WTiO4 (I-4m2), at 20 GPa by DFT-PBEsol => lattice constant a 3.831 Å, lattice constant c 8.069 Å, density 8.293 g/cm³, mean distance to the nearest neighbour 1.916 Å, shortest distance from Ti to its first shell of neighbours 1.915 Å, longest distance from Ti to its first shell of neighbours 2.040 Å
PtNiGeSi (P2$_{1}$/m, #11), -1.5% [010] uniaxial strain by DFT-r2SCAN => lattice constant a 5.358 Å, lattice constant b 3.491 Å, lattice constant c 6.068 Å, density 10.37 g/cm³, mean distance to the nearest neighbour 2.363 Å, shortest distance from Pt to its first shell of neighbours 2.419 Å
SnGeSi$_{6}$ (R3m, #160), 3 GPa by DFT-PBE => lattice constant a 7.891 Å, lattice constant c 9.634 Å, density 3.450 g/cm³, mean distance to the nearest neighbour 2.392 Å, shortest distance from Ge to its first shell of neighbours 2.406 Å, longest distance from Ge to its first shell of neighbours 2.558 Å
Sn$_{2}$CGe (Pm, #6), 6 GPa by DFT-PBEsol => lattice constant a 6.080 Å, lattice constant b 2.759 Å, lattice constant c 8.603 Å, density 7.514 g/cm³, mean distance to the nearest neighbour 2.184 Å, shortest distance from Ge to its first shell of neighbours 2.056 Å
β-tin(IV) nitride (P6$_{3}$/m, #176), -3% [0001] uniaxial strain by DFT-PBE => lattice constant a 9.009 Å, lattice constant c 3.367 Å, density 5.783 g/cm³, mean distance to the nearest neighbour 2.039 Å, shortest distance from N to its first shell of neighbours 2.037 Å, longest distance from N to its first shell of neighbours 2.075 Å [observed: unstrained Sn3N4 (γ, spinel, Fd-3m): density 7.42 g/cm³]
Zn4S3Se (P3m1) by DFT (LDA) => lattice constant a 3.786 Å, lattice constant c 12.42 Å, density 4.705 g/cm³, mean distance to the nearest neighbour 2.303 Å, shortest distance from Se to its first shell of neighbours 2.367 Å, longest distance from Se to its first shell of neighbours 2.411 Å
Er3NiGaS7 (P63) by DFT-PBE => lattice constant a 9.491 Å, lattice constant c 6.154 Å
GeSi4C5 (Cm), -1.5% uniaxial strain along [010] by DFT-PBE => lattice constant a 10.38 Å, lattice constant b 3.082 Å, lattice constant c 7.673 Å, density 3.799 g/cm³, mean distance to the nearest neighbour 1.895 Å, shortest distance from Si to its first shell of neighbours 1.884 Å